Task: estimate the r2SCAN meta-GGA result for ZrNi4Al2 [P21/m].
Answer: volume-normalised absorption cross-section of a small spherical particle in water over 400–700 nm 15 μm²/μm³ and volume-normalised absorption cross-section of a small spherical particle in water over 700–1350 nm 5.2 μm²/μm³

Q: What does r2SCAN meta-GGA give for Sc2Sr2BaO6 [I4/mmm, No. 139]?
A: The effective hole mass parallel to the ab plane is 1.0 m_0.

Task: estimate the r2SCAN meta-GGA result for AlCo2YC [Cmcm, No. 63].
Answer: Y 4d orbital occupancy per atom 2.1, Co 3d orbital occupancy per atom 7.9, barycentre of the filled part of the Co 3d band referenced to the Fermi energy -1.93 eV, Al 3p orbital occupancy per atom 2.3, barycentre of the filled part of the Al 3p band referenced to the Fermi energy -2.71 eV and C 2p orbital occupancy per atom 3.2

Q: What does r2SCAN + spin-orbit coupling give for C8H8Br4 [P21/c, No. 14]?
A: The energy separation of the spin-split valence bands is 0.00 meV, the linear spin-splitting coefficient for holes is 0.00 eV Å, the spin splitting Δ_CB is 0.00 meV and the coefficient α of the linear-in-k spin splitting in the conduction band is 0.00 eV Å.

Q: What does r2SCAN+rVV10 give for Cs2BaThSe4 [P2/m]?
A: The m_e* is 0.66 m_0.

Q: What does r2SCAN meta-GGA give for RhScY [Pnma, No. 62]?
A: The V_zz(Y) is -1.82 ×10²¹ V/m², the EFG asymmetry parameter η at the Y site is 0.35, the V_zz(Sc) is 0.95 ×10²¹ V/m², the EFG asymmetry parameter η at the Sc site is 0.03, the absolute value of eQV_zz/h at the scandium nucleus is 5.04 MHz and the highest pure quadrupole resonance frequency of scandium is 1.08 MHz.

Task: estimate the r2SCAN meta-GGA result for KEuP4O12 [P21].
Answer: G-modulus 36.8 GPa, Young modulus 88.7 GPa, Poisson's ratio 0.20, volumetric mass density 3.47 g/cm^3, bulk modulus −V(∂P/∂V) 49.0 GPa and universal anisotropy 0.37

Task: estimate the r2SCAN meta-GGA result for ThCu2Rb2S4 [C2/m, No. 12].
Answer: absolute value of eQV_zz/h at the copper nucleus 6.01 MHz, highest pure quadrupole resonance frequency of copper 3.30 MHz, V_zz(Th) 15.7 ×10²¹ V/m², EFG asymmetry parameter η at the Th site 0.23, absolute value of eQV_zz/h at the thorium nucleus 1180 MHz and highest pure quadrupole resonance frequency of thorium 350 MHz